Computed values

Task: estimate the r²SCAN+rVV10 result for the reaction GeH3SiH3(g) + H* → SiH3* + GeH4(g) (exchange with a surface group; the molecule's Si atom gives one of its own H atoms to the leaving group, and takes the surface's) at a surface Si atom on hydrogen-covered Si(001) with a (2×1) reconstruction (2.36 nm² supercell) (remark: so low a frequency is only rough).
Answer: lower bound on the imaginary frequency of the transition state 95 cm⁻¹

Q: What does r²SCAN+rVV10 give for the etch step (*Si)GeCl3 + *Si-Cl → *Si-*Si + GeCl4(g), where the two that stay were already bonded before the step (GeCl4 leaving, with a neighbour's Cl; once the site has reacted with 2 HCl) on Si<sub>0.5</sub>Ge<sub>0.5</sub>(100)(2×1) with two Cl per dimer (one on each atom) (Ge site with initial Ge-Cl bond lengths of 2.15, 2.15 and 2.15 Å and Ge-Si of 2.43 Å, cleavage of the 2.43 Å bond, 1.22 nm² surface cell) (remark: includes the strain of a crowded layer; one random arrangement of the alloy; so low a frequency is only rough)?
A: The lower bound on the imaginary frequency of the transition state is 164 cm⁻¹.

Q: What does r²SCAN+rVV10 give for the etch step (*Ge)2(*GeBr)GeBr + H2O(g) + H2O(g) → (*Ge)2(*GeBr)Ge(OH) + HBr(g) + H2O(g) (H2O replacing Br, with a second H2O as the proton's relay) on dimerized Ge(100)-(2×1) with one terminal Ge-Br bond per dimer atom (1.28 nm² surface cell) (remark: the saddle may be that of another motion; so low a frequency is only rough)?
A: The lower bound on the imaginary frequency of the transition state is 35 cm⁻¹.

Q: What does r²SCAN+rVV10 give for the reaction O-H* + AlBr3 → O-AlBr2* + HBr (first ligand exchange) on hydroxylated monoclinic HfO2(-111), with 2.3 terminal OH and 2.3 bridging OH per nm² (1.31 nm² cell) (remark: other bonds change too; the saddle covers only part of the step; the saddle may be that of another motion; so low a frequency is only rough)?
A: The lower bound on the imaginary frequency of the transition state is 36 cm⁻¹.

Task: estimate the r²SCAN+rVV10 result for the reaction O-SiH(OH)2* + H2O → O-Si(OH)3* + H2 (co-reactant's ligand exchange; following O-H* + SiH(NMe2)3 → O-SiH(NMe2)2* + HNMe2 and then O-SiH(NMe2)2* + H2O → O-SiH(NMe2)(OH)* + HNMe2 and then O-SiH(NMe2)(OH)* + H2O → O-SiH(OH)2* + HNMe2; the grafted Si is bonded to one O of the surface) on α-cristobalite SiO2(101) with 4.9 single silanols per nm² (1.63 nm² cell).
Answer: lower bound on the imaginary frequency of the transition state 930 cm⁻¹

Q: What does r²SCAN+rVV10 give for the etch step (*N)2SiF2 + HCl(g) → (*N)SiClF2 + *NH (HCl breaking the Si-N back bond; once the site has reacted with 1 HF) on NH<sub>2</sub>/NH-terminated a-Si<sub>3</sub>N<sub>4</sub> (4.3 NH<sub>2</sub> nm⁻², 4.3 NH nm⁻²) (site: Si, initial bonds: F 1.59 Å, F 1.60 Å, N 1.71 Å, N 1.73 Å, bond broken: 1.71 Å, cell area: 1.16 nm²) (remark: one patch of a glass that a learned potential made; one site of one small amorphous model; the saddle covers only a later part of the step; the saddle may be that of another motion; the surface is metastable, as it has a lower form; so low a frequency is only rough)?
A: The lower bound on the imaginary frequency of the transition state is 60 cm⁻¹.